Simulation summary

Crystal; Symmetry; Case; Theory; Remark; Result
InAlSe2Te; Cm; +1.5% uniaxial strain along [100]; PBE+D3(BJ); -; "density of states within about 0.2 eV of the Fermi level 0.112 states/eV per atom; energy relative to the unstrained cell 0.947 meV/atom; uniaxial stress, positive in tension 0.835 GPa"
MoTiN₂; P6̄m2; -; LAK; -; "density of states within about 0.2 eV of the Fermi level 0.256 states/eV per atom; mean Fermi velocity 2.224 10⁵ m/s"
Al₅Ag₃; P4/mmm; (001)-plane biaxial strain: +2%; WC; -; density of states within about 0.2 eV of the Fermi level 0.341 states/eV per atom
Ti₂V₂Si₃Sn; Pm; in the unit cell of Ti₂V₂Si₃Ge; r²SCAN; -; density of states within about 0.2 eV of the Fermi level 0.616 states/eV per atom
Co₆WTa; P4/mmm; (001) plane strained biaxially by -3.6%, remaining dimensions unchanged; GGA-PBEsol; -; "density of states within about 0.2 eV of the Fermi level 0.868 states/eV per atom; energy relative to the unstrained cell 68.24 meV/atom; mean in-plane stress, positive in tension -29.07 GPa"
Pd₅La; P6/mmm; -; r²SCAN; -; density of states within about 0.2 eV of the Fermi level 0.831 states/eV per atom
PtCoFe; I4mm; -; WC; -; "density of states within about 0.2 eV of the Fermi level 1.116 states/eV per atom; mean Fermi velocity 2.981 10⁵ m/s; spin polarisation near the Fermi level -50.18 %; largest spin moment on one atom 2.707 μB"
GaSbSe3; -; sheet, +2% biaxial strain in its plane; GGA-PBE; doubtful; density of states within about 0.2 eV of the Fermi level 0.247 states/eV per atom
AlRuCo; F4̄3m; -; GGA-PBEsol; -; "density of states within about 0.2 eV of the Fermi level 0.680 states/eV per atom; spin polarisation near the Fermi level -1.40 %; largest spin moment on one atom 1.530 μB"
half-Heusler CoNbSb; F4̄3m; (001)-plane biaxial strain: +1.6%; LDA; doubtful: the average over energy may be far from the value at the Fermi level itself, and can even change the other way; density of states within about 0.2 eV of the Fermi level 1.526 states/eV per atom
nickel bismuthide; Fm3̄m; in the unit cell of CuBi; GGA-PBEsol; -; "density of states within about 0.2 eV of the Fermi level 0.708 states/eV per atom; mean Fermi velocity 7.724 10⁵ m/s; largest spin moment on one atom 0.000 μB"
NbGaCS; R3m; -; optB88-vdW; -; "density of states within about 0.2 eV of the Fermi level 0.196 states/eV per atom; mean Fermi velocity 3.842 10⁵ m/s"